First-principles data

formula	system	method	remark	adsorption energy, defined as E(adsorbate/surface) − E(surface) − E(free adsorbate) [eV]
PH$_3$ on fully dehydroxylated α-quartz SiO$_2$(0001), closed by siloxane bridges	coverage 0.70 per nm², intact	r²SCAN+rVV10	not checked against measurements	-0.16